Simulation summary

A surface Co atom (bonded to H and 9 Co, and to S of the adsorbate; 0.1 Å above the adsorbate-free surface's top heavy atom) beside reacted PhSH (split into C6H5S (on Co) and H (on Co)) on bare Co(0001) (coverage 1.19 per nm²) was studied in r²SCAN ΔSCF on r²SCAN+rVV10 geometries (remark: its lab check passed, but had no case like this; its calibration, in a metal, may not carry over; other products may be lower; about the mean of a spin-split line), where its core-level Co 2p3/2 binding energy (from the Fermi level, calibrated to one measured line) equals 778.34 eV.